We ran r2SCAN meta-GGA on GaCuMg (P$\bar{6}$2m) and found that its electron-phonon resistivity at 300 K is 12 μΩ·cm.